N2H4 adsorbed on bare Rh(111), coverage 1.01 per nm², intact by rev-vdW-DF2 => shortest interfacial N-Rh bond, adsorbate N to substrate Rh 2.13 angstrom